Simulation summary

| Compound | Symmetry | System | Functional | Remark | Result |
|---|---|---|---|---|---|
| amorphous multicomponent oxide with In, Ga and Zn cations in a mole ratio of 1:2:1 | - | O atom (bonded to 2 In, 1 Ga and 1 Zn; 4.00 Å from the defect) at an O vacancy (charge 0; the missing O was bonded to 2 Ga and 1 Zn; nearest metals Zn at 1.6 Å, Ga at 1.7 Å, Ga at 2.3 Å, Ga at 2.8 Å and Zn at 3.7 Å) | DFT (r2SCAN) | not checked against measurements; a learned potential made the glass; with the core hole its sign may differ | initial-state oxygen 1s core-electron binding energy minus its mean value in the film without defects 0.37 eV; defect-induced initial-state shift in the O 1s binding energy of the same atom -0.07 eV |
| hydroxylated m-HfO2(-111) (2.3 terminal OH nm⁻², 2.3 bridging OH nm⁻²) | - | reaction O-H* + SiBr4 → O-SiBr3* + HBr (first ligand exchange), cell area 1.31 nm² | HSE06-D3(BJ)//r2SCAN+rVV10 | r2SCAN+rVV10 missed its lab check on barriers; a higher saddle may lie on the way; a lower path may exist | reaction barrier with respect to the adsorbed initial state 1.53 eV; saddle-point energy relative to the reactant asymptote -0.52 eV; reverse energy barrier from the product state before desorption 0.61 eV; overall activation energy (maximum energy increase from any state to any later state, including desorption) 1.53 eV |
| bare Mo(110) | - | O atom (bonded to C and Ti) of intact adsorbed Ti(OiPr)4, coverage 0.65 per nm² | PBEsol ΔSCF on r2SCAN+rVV10 geometries | its lab check passed, but had no case like this; the hole is probably overscreened in this small cell; a charge-transfer final state, so the main line may lie higher | O 1s binding energy (referenced to the Fermi level, calibrated to one measured line) 531.66 eV |
| α-MoO3 (010), clean surface | - | ligand transfer O* + SOF2 → O-SOF* + F*, which hands F to a top Mo atom (originally bonded to 6 O), 1.29 nm² supercell | RPBE//r2SCAN+rVV10 | not checked against measurements; the slab may be too thin | adsorption energy of the unreacted molecule (negative = exothermic) 0.30 eV; reaction energy referenced to the separated reactants 1.32 eV |
| GaAs (gallium monoarsenide) | - | S–Ga complex (SAs–GaAs), charge 0, spin 1/2, about C1 symmetry, nucleus: As with 4 Ga at 2.45 to 2.51 Å, 3.95 Å from the atom with the most spin | hybrid DFT (HSE06) | sensitive to the k-mesh; the isotropic part lacks core polarization; in a test radical the isotropic part was over 25% off the all-electron value | ⁷⁵As A-tensor principal value closest to zero 40.7 MHz; arsenic-75 hyperfine tensor eigenvalue with the middle absolute value 42.6 MHz; arsenic-75 hyperfine tensor eigenvalue with the largest absolute value 108 MHz |
| Ag (metallic silver) | No. 225 | Cl–vacancy complex, Cl at a site neighboring 12 Ag | RPBE on rescaled r2SCAN geometries | not checked against measurements | binding energy of interstitial chlorine to the vacancy excluding ZPE (positive for attraction) 2.35 eV; energy released when the vacancy captures an interstitial Cl atom (positive if exothermic, with r²SCAN zero-point correction) 2.37 eV |
| HfO2 on Si(001) | - | O atom (bonded to 3 Hf at 2.00 to 2.17 Å; 2.4 Å from the defect's centre; 7.1 Å into the amorphous HfO2 from the other interface) at an O vacancy (charge 0; 6.6 Å into the amorphous HfO2 from the interface) in a stack | r2SCAN ΔSCF on HSE06 geometries | atoms' shifts narrowly missed their lab check; one small model of the interface | oxygen 1s binding energy minus its average over the interior of the amorphous HfO2 lacking the defect -0.18 eV |
| gaseous GeF(hmds) | - | name: (bis(trimethylsilyl)amido)fluorogermanium | ωB97M-V without VV10//ωB97X-D3(BJ) | not checked against measurements | average static electronic dipole polarizability 23.5 Å^3 |
| Zr3Al | No. 221 | anti-site disordering, long-range order parameter S = 0.00, with 1 fully ordered and 0 fully disordered, static lattice, directionally averaged | PBEsol + Kubo-Greenwood | not checked against measurements; a cell changed shape, which a film might not allow | residual (zero-temperature) resistivity 113 μΩ-cm |
| HfO2 in the monoclinic P21/c phase, anion-codoped with N (1.56% of anion sites) and H (1.56% of anion sites) | - | relaxed lattice, Hf32O62NH simulation cell | hybrid DFT (HSE06) | - | mean static dielectric constant at fixed strain 16.9; smallest eigenvalue of the static ε_r tensor at zero strain change 14.5; intermediate principal low-frequency dielectric constant at constant strain, ionic plus electronic 17.5; largest principal static ε_r at constant strain 18.8 |
| InAl3As4 | No. 215 | Si in an interstitial position (Si_i), chemically ordered alloy | DD-RSH-CAM | a lower state may be missing; the guest may have taken a host atom's site; this method missed its lab check | E(+2/+4) - E_VBM 0.35 eV; E_CBM - E(+2/+4) 1.90 eV |
| non-crystalline Ga2O3 | - | O atom (bonded to 3 Ga; 2.91 Å from the defect) at an O vacancy holding two H (charge +2; as one H on metal and a hydroxyl; the missing O was bonded to 3 Ga; nearest metals Ga at 1.7 Å, Ga at 2.1 Å, Ga at 2.9 Å, Ga at 3.3 Å and Ga at 3.4 Å) | DFT (r2SCAN) | such values missed their lab check; a learned potential made the glass | nuclear quadrupole coupling constant C_Q of ¹⁷O 6.24 MHz; electric field gradient asymmetry parameter 0.30 |
| MoS2 | - | recoiling S atom, 2H polytype, bonded to 3 Mo, 150-atom cell at 0 K, at r2SCAN+rVV10's lattice, kicked about 3° off the line of one of its bonds, towards that neighbour, 3° from pointing at a bonded neighbour, 47° from the c axis, on a line that passes 0.1 Å from the Mo atom 2.4 Å ahead, one trajectory after a recoil of 24.8 eV | PBEsol on r2SCAN geometries | not checked against measurements | highest potential energy of any trajectory frame, referenced to the ideal crystal 18.22 eV |
| Al substituted for Ni at the coincidence interface of bilayer graphene on Pnma NiSi(010) | - | lowest-energy site, 1 solute per 1.13 nm² of interface area, 4:21 surface unit-cell matching, 12.6° relative rotation, graphene strains 2.4% and 1% | r2SCAN+rVV10 | an idealized interface, with no sites tried inside the graphene | shortest Al–Ni interatomic distance involving the solute 2.37 Å; shortest Al–Si interatomic distance involving the solute 2.42 Å; shortest Al–C interatomic distance involving the solute 2.67 Å; Bader charge on the Al solute atom 1.74 e; site volume of the Al solute from Voronoi tessellation 16.9 Å^3 |
| amorphous multicomponent oxide with In, Ga and Zn cations in a mole ratio of 2:3:1 | - | O atom (bonded to 2 Ga; 3.66 Å from the defect) at interstitial H (charge -1; as H on metal; nearest metals Zn at 1.6 Å, Ga at 1.7 Å, Ga at 3.2 Å, Ga at 3.5 Å and Zn at 3.6 Å) | LAK on r2SCAN geometries | such values missed their lab check; a learned potential made the glass; usually not the lowest form at this charge | nuclear quadrupole coupling constant C_Q of ¹⁷O 4.61 MHz |
| Ga vacancy (V_Ga) near the heterojunction of pseudomorphic Al0.5Ga0.5N with GaN(0001) | - | 1.6 Å into the GaN from interface 2 (N-face (000-1) GaN against Al0.5Ga0.5N), site bonded to 4 N | HISS | one site in one model; the defect moves or rebonds away from this site; not converged with the cell's size; the same calculation in HSE06 missed its lab check | thermodynamic charge transition level ε(+4/+3) referenced to the GaN valence band maximum 0.44 eV; thermodynamic charge transition level ε(+3/0) referenced to the GaN valence band maximum 1.02 eV |
| SiO2 on unstrained Si0.25Ge0.75(001) | - | Ge dangling bond (backed by two Si and one Ge) with added F (charge 0; 0.6 Å into the Si0.25Ge0.75 from the interface; nearest its centre are F at 0.9 Å, Ge at 0.9 Å and Si at 2.7 Å) in a stack | PBEsol on HSE06 geometries | atoms' shifts narrowly missed their lab check; one small model of the interface; the alloy is an ordered stand-in | defect-induced initial-state ΔE_B(Si 2p) for one atom at a distance of 3.3 Å from the defect center -0.01 eV; defect-induced initial-state ΔE_B(Si 2p) for one atom at a distance of 3.7 Å from the defect center 0.02 eV; defect-induced initial-state ΔE_B(O 1s) for one atom at a distance of 3.8 Å from the defect center -0.03 eV; defect-induced initial-state ΔE_B(Si 2p) for one atom at a distance of 3.9 Å from the defect center -0.14 eV; defect-induced initial-state ΔE_B(O 1s) for one atom at a distance of 3.9 Å from the defect center -0.08 eV; defect-induced initial-state ΔE_B(Ge 2p) for one atom at a distance of 4.1 Å from the defect center 0.04 eV |
| the (22-43)[1-100] symmetric tilt grain boundary in hcp Zr | - | - | DFT (r2SCAN) | not checked against measurements; r2SCAN puts another bulk phase lower; may depend on the cell's size; the boundary is a wide layer | work of separation (W_sep) 3.11 J m-2 |
| GaN (gallium mononitride) | - | P–Li complex (PN–LiGa), q = +1, S = 1/2, approximately C1 symmetry | DD-PBE0 on HSE06 geometries | this charge is never the stable one | total spin population on the Ga atoms 0.12 electrons; total spin population on the Li atoms 0.02 electrons; total spin population on the N atoms 0.40 electrons; total spin population on the P atoms 0.45 electrons |
| CHCHCO(ads) → CHCHC(ads) + O(ads) on the Ir(100) surface | - | - | rev-vdW-DF2 | not checked against measurements | reaction energy relative to isolated adsorbed species, without coadsorbate interactions 0.12 eV |
| Ge-Ge bond-breaking attack of NH2O⁻(aq) on the GeH2(OH)-GeH3 cluster model of germanium | - | 3 additional explicit H₂O, etchant at 1 mol L⁻¹, associative reaction path | PBE0-D3(BJ)/SMD//B3LYP-D4 | this method missed its lab check; the change with temperature is unreliable; ωB97M-V's barriers for Ge and SiGe are far above those from measured etch rates | log10 of the pseudo-first-order Eyring rate constant per bond in s⁻¹ at 80 °C and 1 mol/L etchant 0.1 |
| an extra Mg atom in amorphous La2Si2O7 | - | Fermi level at mid-gap | PBEsol on r2SCAN geometries | not checked against measurements; a learned potential made the glass | energetically favoured charge state 2 e |
| pristine β-Si3N4(0001) | - | C atom (bonded to 3 H and C; C-C 1.53 Å; one of 3 alike) of intact adsorbed W(NtBu)2(NMe2)2, at a coverage of 0.67/nm² | r2SCAN ΔSCF on r2SCAN+rVV10 geometries | not checked against measurements; the surface is metastable, as it has a lower form; partly dissociated, with a bond stretched by over 18% | core-level C 1s binding-energy shift (relative to C bonded to 3 H and C in gaseous W(NtBu)2(NMe2)2) 0.20 eV; initial-state part of the C 1s shift (relative to C bonded to 3 H and C in gaseous W(NtBu)2(NMe2)2) 1.11 eV; final-state (screening) part of the C 1s shift (relative to C bonded to 3 H and C in gaseous W(NtBu)2(NMe2)2) -0.91 eV |
| bare InP(110) surface | - | surface In atom (bonded to 3 P, and to N of the adsorbate; 0.5 Å below the adsorbate-free surface's top heavy atom) beside intact adsorbed NH3, at a coverage of 0.68/nm² | r2SCAN ΔSCF on r2SCAN+rVV10 geometries | its lab check passed, but had no case like this; its calibration, in a metal, may not carry over | BE(In 3d5/2) relative to E_vac of the surface prior to adsorption (single-line experimental calibration) 449.25 eV |
| amorphous multicomponent oxide with In, Ga and Zn cations in a mole ratio of 1:4:1 | - | O atom (neighbours Ga at 1.80 Å (which has 4 O), Ga at 1.92 Å (6 O), Ga at 1.93 Å (5 O)), no defects, quench #2, broadening = 1 eV, energy calibrated to expt. ZnO peak | r2SCAN with a full core hole | such values missed their lab check; a learned potential made the glass | oxygen K-edge photoabsorption onset (defined by σ reaching 0.25 Mb) 532.77 eV; center of mass of the O K-edge XAS spectrum between 528 and 548 eV 539.39 eV; O K-edge NEXAFS peak position (1st of 3) 535.0 eV; O K-edge photoabsorption peak location (no. 2 of 3) 538.6 eV; O K-edge XAS peak energy E_peak (3rd of 3) 540.4 eV |
| a 3-layer stack of α-In2Se3-type Ga2Se3 (fourfold side down) in AbBcA BaAcB AbBcA stacking | - | sites lettered from the bottom, anions in capitals | rev-vdW-DF2 | not checked against measurements; rough, as the gap is nearly or fully closed; sensitive to the choice of valence shells | perpendicular separation of neighbouring atomic planes across the gap between layers 1 and 2 from the bottom 3.160 Å; perpendicular separation of neighbouring atomic planes across the gap between layers 2 and 3 from the bottom 3.163 Å |
| bare Ni(111) | - | ordered monolayer of the phosphonic acid C18H39O3P (R-PO(OH)2 → RPO3* + H2, R = octadecyl), 3.85 molecules per nm², 1 per cell | optB88-vdW on rev-vdW-DF2 geometries | this kind of calculation missed its lab check; such changes were mostly too negative; noisy by about 0.05 eV | work function change upon coating -0.65 eV |
| diffusion of the pair of substitutional Mg and a vacancy on Al sites along the coincidence interface of Al3Sc(111) with O-terminated α-quartz SiO2(0001) | - | 3:4 surface unit cells, twist angle 30°, in-plane strain in SiO2 of 1.7% and 1.7% | DFT-PBEsol | the same calculation in r2SCAN missed its lab check; an idealized interface; a lower structure may exist | E_m along [10-1] 2.72 eV; E_m along [-12-1] 2.72 eV; lowest-direction migration energy relative to bulk 1.70 eV; migration barrier in the easiest direction minus the bulk's, plus the segregation energy -1.32 eV |
| hydrogenated amorphous SiCN with 21 atomic percent hydrogen (simulated as Si46N32C26H28) | - | reaction Si-H + HBr → Si-Br + H2 of one molecule with one Si-H bond, evaluated at one typical 1.5 Å bond, with the attacked Si centre forming one Si–H bond (1.50 Å) and three Si–C bonds (1.82, 1.84, 1.88 Å), and the displaced H linked to 1 Si | transition-state theory on r2SCAN+rVV10 | not checked against measurements; the glass is a bond-switching model; other bonds change too; this glass's gap and easiest reactions may be those of defects; no tunnelling or back reaction | intrinsic rate constant at 400 °C with the molecule in place at the bond (log10 of the value in s⁻¹) 10.4; decadic logarithm of the rate in s⁻¹, normalised per bond, with the dissolved molecules in equilibrium with 1 bar of gas at 400 °C -5.5; intrinsic rate constant at 900 °C with the molecule in place at the bond (log10 of the value in s⁻¹) 11.7; decadic logarithm of the rate in s⁻¹, normalised per bond, with the dissolved molecules in equilibrium with 1 bar of gas at 900 °C -0.6 |
| Ge(100)-(2×1), with one OH and one H on each dimer, and every OH on the same side of the row | - | Ti atom (in C9H21O3Ti; bonded to 3 O, and to O of the surface) of the adsorbed product of the step O-H* + Ti(OiPr)4 → O-Ti(OiPr)3* + iPrOH, coverage 0.78 per nm² | r2SCAN on r2SCAN+rVV10 geometries | the product may have lower forms; less sure, as electrons probably drifted into a level that the hole pulls down | q_Bader(Ti) with the core hole (hole charge included) 1.99 e; ΔN_Bader of the adsorbate (core-hole state minus ground state, overestimates charge transfer) 0.47 |
| polar orthorhombic HfO2 (space group 29) with cation-site Sc at 6.25% and compensating O vacancies on 1.56% of the O sublattice | - | -2% biaxial strain relative to the polar phase's (111) plane, lowest-energy orientation for this phase, one Hf30Sc2O63 SQS cell | r2SCAN+rVV10 | - | volume/cation 32.40 Å^3; in-plane film stress, averaged over the two in-plane directions (tensile > 0) -8.4 GPa |
| reaction SiH3N(CH3)2* → N(CH3)2* + SiH3* on Si-terminated tetragonal MoSi2(112) precovered with 19.4 Mo per nm² | - | supercell area of 1.24 nm² | rev-vdW-DF2 | this method missed its lab check on clean surfaces' barriers; the barrier may be too high, as the path starts above the reactants' lowest state; the surface itself rearranges; the layer rearranges into a higher form than its reference, and a lower one may exist; it binds differently on the clean surface | change in transition-state energy from the clean surface, with both energies relative to the gas -1.61 eV |